Calculations on the reaction AlH3(N(CH3)3)* → AlH3* + N(CH3)3* on Al-terminated γ-TiAl(110) precovered with 3.7 N(CH3)2 per nm² (1.37 nm² cell) with harmonic transition-state theory on rev-vdW-DF2 (remark: this method missed its lab check on clean surfaces' barriers; the barrier may be far too high, as the path may not begin at the reactant's lowest pose; the layer rearranges into a higher form than its reference, and a lower one may exist; the barrier may be far too high, as the top wasn't joined to the reactant; no saddle, as the path falls straight to the products; may be too fast, as any rise to the separated fragments isn't counted) yield a base-10 logarithm of the reaction probability per incident gas molecule at 300 °C, if not blocked by the layer of -0.1.

With optB88-vdW on rev-vdW-DF2 geometries, we obtain for an ordered monolayer of the phosphonic acid C8H19O3P (R-PO(OH)2 → RPO3H* + H*, R = octyl, H* on a surface anion) on clean RuO2(110) surface (packing density 3.4 molecules/nm², 2 per supercell) (remark: not checked against measurements; r2SCAN+rVV10's magnetism here may be an artefact; without spin, though the layer may be magnetic) a per-molecule reaction energy ΔEr (from the uncoated surface and gaseous reactant, ΔEr < 0 favorable) of -4.00 eV.

With r2SCAN-D4/SMD//B3LYP-D4, we obtain for the aqueous cleavage of the Al-N bond of Al(OH)2(H2O)-NHAl(OH)2(H2O) (a cluster model of AlN) by H2SO4 (3 further explicit waters, etchant at 1 mol/L, its parts already together, a path on which the metal first binds the new group) (remark: this method missed its lab check; the change with temperature is unreliable; the metal has fewer neighbors than in many solids, so may react far more easily than its film; the metal may hold too few waters; ωB97M-V's barriers on metals are below measured ones; forms with a further bridge, which can be much lower, were left out) a log10 of the Eyring rate constant per bond (s⁻¹) at 80 °C and 1 M preassociated etchant of 3.3 and a log10 of the Eyring rate constant per bond (s⁻¹) at 160 °C and 1 M preassociated etchant of 5.2.

Calculations on the aqueous oxidation of the Si-B bond of SiH2(OH)-BH3⁻ (a cluster model of boron-doped silicon) by H2O2 with F⁻ (3 extra explicit H2O, preassociated etchant at 1 mol/L, concerted oxidation) with LC-ωPBE-D3(BJ)/SMD//B3LYP-D4 (remark: this method missed its lab check; the change with temperature is unreliable; continuum solvation is poor at so high a charge) yield a log10 of the Eyring rate constant per bond (s⁻¹) at 80 °C and 1 M preassociated etchant of -10.9.

With rev-vdW-DF2, we obtain for the reaction IrCl(CO)3* → IrCl(CO)2* + CO* on Ir(111) precovered with 5.8 NH per nm² (1.03 nm² cell) (remark: the layer rearranges into a higher form than its reference, and a lower one may exist) a transition-state Ir–C bond length for the bond being broken of 2.69 angstrom, a magnitude of the TS imaginary frequency with the slab atoms held fixed of 145 cm⁻¹, a net adsorbate charge at the transition state from Bader analysis of -0.78 e and an E_ZPE(TS) − E_ZPE(IS) of -0.02 eV.

With r2SCAN+rVV10, we obtain for the band of the O-H stretch of weakly hydrogen-bonded OH bonded to B (one mode per cell) at the reacting site before the step B-O-H* + Hf(NMe2)4 → B-O-Hf(NMe2)3* + HNMe2 (earlier: BCl3 binds at O-H and loses Cl as HCl, then H2O replaces the grafted group's Cl with OH, releasing HCl (twice)) on SiO2(101) (α-cristobalite, 4.9 single silanols/nm²) (simulation cell of 1.6 nm²) (remark: such values missed their lab check in r2SCAN+rVV10) a band position (harmonic approximation) of 3730 cm⁻¹ and an ω_harm (D in place of H) of 2715 cm⁻¹.

With r2SCAN on HSE06 geometries, we obtain for the Mg-Zn pair (Mg(Ga)–Zn(Ga)) in cubic GaP (charge -1, spin 1/2, about Cs symmetry, nucleus: Zn with 4 P at 2.34 to 2.40 Å, part of the defect, 2.36 Å from the atom with the most spin) (remark: probably depends on the cell's size; the isotropic part lacks core polarization) an a_iso(⁶⁷Zn) of -13.0 MHz and a ⁶⁷Zn anisotropic hyperfine constant b (A∥ = a + 2b) of 2.96 MHz.

Calculations on an In atom (bonded to 5 O; 3.44 Å from the defect) at interstitial H (charge -1; as H on metal; nearest metals Zn at 1.7 Å, In at 2.0 Å, Zn at 2.5 Å, Zn at 3.2 Å and In at 3.3 Å) in amorphous In-Zn oxide (In:Zn = 5:1) with HSE06 on r2SCAN geometries (remark: such values missed their lab check, which had only other elements; a learned potential made the glass; usually not the lowest form at this charge) yield a nuclear quadrupole interaction constant C_Q(¹¹⁵In) of 202 MHz.

Calculations on an Al atom (bonded to 3 C, and to N of the surface) of intact adsorbed AlMe3 on AlN (10-10) face with all top aluminum sites singly occupied by NH2 and all top nitrogen sites singly occupied by hydrogen (surface coverage 1.08 nm⁻²) with r2SCAN+rVV10 yield a shortest Al–C bond length of 1.97 angstrom, a distance from Al to its farthest bonded C neighbor of 2.00 angstrom, an interatomic distance of the Al-N bond (adsorbate to substrate) of 2.03 angstrom and a height relative to the topmost heavy atom of the surface before adsorption of 1.8 angstrom.

Calculations on Os replacing Si (Os(Si)) in TiSi2 (No. 70) (chemical-potential range limited by precipitation of the pure elements or by vacancies forming spontaneously, without other compounds as competing phases) with r2SCAN meta-GGA (remark: not checked against measurements) yield a defect formation energy of dissolved Os, Ti-rich chemical potentials, bulk Os reference of 0.71 eV and a defect formation energy of dissolved Os, Si-rich chemical potentials, bulk Os reference of 1.50 eV.

With DD-PBE0 on HSE06 geometries, we obtain for the Y-H pair (Y(Hf)–H(i)) in HfO2 (No. 29) (charge +1, spin 1/2, about C1 symmetry, nucleus: Hf with 7 O at 2.03 to 2.31 Å, 4.53 Å from the atom with the most spin) (remark: the electron may be partly the host's own; the isotropic part lacks core polarization) an isotropic component of the ¹⁷⁷Hf hyperfine tensor of 1.76 MHz and a ¹⁷⁷Hf anisotropic hyperfine parameter b (A∥ = a + 2b) of 2.37 MHz.

With RPBE-D3//r2SCAN+rVV10, we obtain for acetic acid adsorbed on fluorinated rutile GeO2(110), with 5.6 terminal F and 5.6 bridging F per nm² (undissociated, 0.93 molecules/nm²) (remark: not checked against measurements; depends on the slab's thickness; at best metastable, as a reacted form is lower in r2SCAN+rVV10) an adsorption energy, negative when adsorption is favourable of -0.36 eV.

With HSE06+D3(BJ)//r2SCAN+rVV10, we obtain for a 6-atom Bi cluster on bare InP(110) (unreacted with the surface) (remark: the same calculation in r2SCAN+rVV10 missed its lab check; the flat form isn't level) an E(heaped or upright) − E(flat-lying) of -0.37 eV.

Calculations on the aqueous cleavage of the Ga-O bond of Ga(OH)2(H2O)-OSn(OH)3 (a cluster model of an oxide of In, Ga, Zn or Sn, such as IGZO or ITO) by HF with H3O⁺ (3 further explicit waters, etchant at 1 mol/L, its parts already together, a path on which the metal first binds the new group) with PBE0-D3(BJ)/SMD//B3LYP-D4 (remark: this method missed its lab check; the metal has fewer neighbors than in many solids, so may react far more easily than its film; the metal may hold too few waters; ωB97M-V's barriers on metals are below measured ones; forms with a further bridge, which can be much lower, were left out) yield a Δ‡G at 25 °C (greatest increase from the reactants or any preceding local minimum) of 45.7 kJ/mol and a log10 of the Eyring rate constant per bond (s⁻¹) at 25 °C and 1 M preassociated etchant of 4.8.

Calculations on an O atom (neighbours In at 2.08 Å (which has 5 O), In at 2.20 Å (6 O), In at 2.22 Å (5 O), In at 2.34 Å (5 O); 2.47 Å from the defect) at an O vacancy (charge +2; the missing O was bonded to 3 In and 1 Zn; nearest metals In at 2.2 Å, In at 2.4 Å, Zn at 2.7 Å, In at 2.7 Å and Zn at 2.9 Å) in amorphous In-Ga-Zn oxide (In:Ga:Zn = 3:1:1) (1 eV broadening, energy scale calibrated to ZnO's measured peak) with LAK with a full core hole on r2SCAN geometries (remark: such values missed their lab check; a learned potential made the glass) yield a photon energy at which the O K-edge absorption cross section first reaches 0.25 Mb of 531.28 eV, an O K-edge XAS intensity-weighted average energy (IWAE, 528–548 eV) of 538.32 eV, an O K-edge XANES peak energy (peak 1 of 4) of 532.7 eV, a photon energy of O K-edge absorption peak 2 of 4 of 534.8 eV, a hν at O K-edge XAS peak 3 of 4 of 540.6 eV and a location of the 4th of 4 maxima in the O K-edge absorption cross-section of 543.6 eV.

Calculations on the reaction SiCl3* → SiCl2* + Cl* (further dissociation; following Si2Cl6 → SiCl3* + SiCl3*; the grafted Si is bonded to one O of the surface; SiCl3 = trichlorosilyl) on bare (0001)-oriented α-Al2O3 substrate (surface supercell of 1.37 nm²) with r2SCAN+rVV10 yield a zero-point correction to the activation barrier, from the start of the path of -0.01 eV.

Calculations on a single Sn adatom on Au(100) with RPBE (remark: the same calculation in r2SCAN+rVV10 missed its lab check on metal adatoms) yield an Ead, free-atom reference (negative for exothermic adsorption) of -3.512 eV.

Calculations on Zn2SnO4 (P4122) with Ta on 6.25% of the Sn sites (7.7×10²⁰ cm⁻³) (periodic array of neutral dopants, at the undoped r2SCAN lattice, no spin-orbit coupling) with LAK on r2SCAN geometries (remark: not checked against measurements) yield an EF − EC (rigid-band approximation, undoped host at the same electron concentration) of 0.945 eV and a N(EF) of the undoped host with rigid bands filled to the same electron concentration of 1.5e+21 per eV per cm³.

Calculations on the reactant complex of the gas-phase abstraction Rh(Me-amd)(CO)2 + F → Rh(CH3NC(CH2)NCH3)(CO)2 + HF (doublet; Me-amd: N,N'-dimethylacetamidinate) with r2SCAN-D4//ωB97X-D3(BJ) (remark: not checked against measurements) yield a ΔH(298 K) relative to separated reactants of -236.7 kJ/mol.

With r2SCAN+rVV10, we obtain for aniline adsorbed on Si(100)-(2×1), with one Br on each dimer atom (undissociated, 0.85 molecules/nm²) a Q_Bader(adsorbate), net of 0.03 e and a vacuum energy level shift on adsorption of 0.22 eV.

Calculations on an In atom (bonded to 5 O; 3.76 Å from the defect) at interstitial H (charge +1; as a hydroxyl; nearest metals In at 2.4 Å, In at 2.4 Å, Ga at 2.4 Å, Zn at 2.6 Å and Zn at 3.2 Å) in amorphous In-Ga-Zn oxide (In:Ga:Zn = 3:1:2) with LAK on r2SCAN geometries (remark: such values missed their lab check, which had only other elements; a learned potential made the glass) yield a nuclear quadrupole interaction constant C_Q(¹¹⁵In) of 109 MHz.

With B3LYP-D4/C-PCM, we obtain for the aqueous oxidation of the Si-H bond of Si-H at a corner of a ten-atom cage cut from silicon and capped with H, as on a (111) face (a cluster model of silicon) by ClO⁻ (microsolvated by 3 additional H2O, c(etchant) = 1 mol/L, oxidation in multiple steps) (remark: this method missed its lab check; only the oxidant's O transfer was searched, and its Cl transfer may be much faster) a free energy difference at 25 °C between the two points that fix the ωB97M-V barrier (upper minus lower) of 84.3 kJ/mol.

Calculations on indium-doped wurtzite GaN (8.33% of cation sites) ((0001) film, εxx = εyy = +2%, single SQS cell (Ga44In4N48), lowest unconstrained switching pathway found, 48 f.u. switched) with r2SCAN+rVV10 (remark: not checked against measurements) yield a polarisation switching barrier of 106.7 meV per formula unit.

With transition-state theory with Eckart tunneling on ωB97M-V//ωB97X-D3(BJ), we obtain for the protonolysis reaction Sn(CH3O)3Cl(g) + CH3OH(g) → Sn(CH3O)4(g) + HCl(g) (remark: this method missed its lab check on rates) a log10 k_HPL at 100 °C (k in cm³/molecule/s) of -20.4, a log10 k_HPL at 200 °C (k in cm³/molecule/s) of -19.2, a log10 k_HPL at 300 °C (k in cm³/molecule/s) of -18.4 and a log10 k_HPL at 400 °C (k in cm³/molecule/s) of -17.7.

Calculations on MoO2Br2 + 8/3 SiH3CH3 → MoSi2 + 2/3 SiBr3CH3 + 2 CO + 7 H2, with MoSi2 solid and all other species gaseous with RPBE//rev-vdW-DF2 (remark: this method missed its lab check, putting depositions too far uphill) yield an E_elec(products) − E_elec(reactants) of 2.81 eV, a ΔG at 200 °C with each gas at 1 bar of -1.09 eV, a ΔG at 300 °C with each gas at 1 bar of -1.75 eV and a ΔG at 400 °C with each gas at 1 bar of -2.42 eV.

Calculations on an O atom (neighbours Zn at 2.06 Å (which has 4 O), In at 2.12 Å (5 O), In at 2.16 Å (5 O), In at 2.52 Å (6 O); 1.9 Å from the defect) at an O vacancy (charge +2; the missing O was bonded to 3 In; nearest metals In at 1.9 Å, In at 2.2 Å, In at 2.5 Å, In at 3.0 Å and In at 3.2 Å) in amorphous In-Zn oxide (In:Zn = 2:1) (1 eV broadening, energy scale calibrated to ZnO's measured peak) with r2SCAN with a full core hole (remark: such values missed their lab check; a learned potential made the glass) yield a photon energy at which the O K-edge absorption cross section first reaches 0.25 Mb of 531.16 eV, an O K-edge XAS intensity-weighted average energy (IWAE, 528–548 eV) of 538.26 eV, an O K-edge XANES peak energy (peak 1 of 5) of 532.7 eV, a photon energy of O K-edge absorption peak 2 of 5 of 535.4 eV, a hν at O K-edge XAS peak 3 of 5 of 540.5 eV and a location of the 4th of 5 maxima in the O K-edge absorption cross-section of 542.1 eV.

With r2SCAN meta-GGA, we obtain for the R3m phase of InGaZnO4 with fluorine impurities occupying 1% of the oxygen lattice sites (4.9×10²⁰ per cm³) (Ga and Zn on distinct layers, neutral supercell dopants, site coordinated by 1 Ga + 3 Zn, host r2SCAN lattice constants, 3m site symmetry, SOC neglected) (remark: not checked against measurements; another form is close in energy, and other methods may prefer it) an EF − EC (rigid-band approximation, undoped host at the same electron concentration) of 0.788 eV and a N(EF) of the undoped host with rigid bands filled to the same electron concentration of 1.1e+21 per eV per cm³.

With RPBE on r2SCAN geometries, we obtain for Al diffusion via vacancies in NiSi2 (No. 225) (substitutional on the Si site, paired with V_Si) (remark: not checked against measurements; an upper bound; activation energies built on it missed their lab check) a migration barrier in all three dimensions of 1.24 eV and a peak energy of the highest impurity–vacancy exchange step, measured from the most strongly bound impurity–vacancy pair of 1.04 eV.

With r2SCAN+rVV10, we obtain for (0001)-oriented wurtzite Al0.67Sc0.33N between shorted (111)-oriented platinum electrodes (8 cation planes thick, ordered alloy (minority cations in zigzag chains), epitaxially strained fcc Pt, ideally abrupt interfaces, single polar domain, Al as the top electrode's first atomic plane, P up, toward the top interface) (remark: not checked against measurements; an electrode reconstructed) a top-interface electron Schottky barrier shift with respect to the unmodified interface of -0.84 eV.

With r2SCAN molecular dynamics, we obtain for one impact of a neutral 25 eV H atom on a-Si3N4 with F and NH (rearranged structure) (impinging normally, impact parameters 1.77 Å (H, 0.7 Å above the top) and 1.30 Å (N, at the top), slab 0 K, depth below the host's uppermost atom, negative if above) (remark: the total energy wasn't well conserved; one trajectory, not a mean; a learned potential made the glass) a projectile kinetic energy at 5.7 fs of 9.16 eV, a projectile kinetic energy at 6.2 fs of 11.36 eV, a projectile kinetic energy at 18 fs of 23.00 eV, a projectile kinetic energy at 31 fs of 21.72 eV, a projectile kinetic energy at 44.4 fs of 20.12 eV and a projectile kinetic energy at 58.4 fs of 17.73 eV.

Calculations on F at an interstitial site (F(i)) in Re (No. 194) (F absorbed from F2 gas into its preferred site, coordinated to 4 Re) with RPBE on rescaled r2SCAN geometries (remark: not checked against measurements) yield a solution energy without ZPE correction of 2.49 eV and a solution energy E_sol with r²SCAN ZPE of 2.55 eV.

Calculations on the band of the bend of CH bonded to two C, Pt and Ru (mixed with the twist of CH2 bonded to C and Ru; the 3rd highest in wavenumber of 8 such; one mode per cell) at the reacting site after the step Pt(MeCp)Me3 → C9H15Pt* + H* (Pt(MeCp)Me3 dissociates at a C-H bond of the ring's methyl) on bare Ru(0001) (1.0 nm² cell) with r2SCAN+rVV10 (remark: the product may have lower forms) yield a participation of the named motion in the band of 67 %.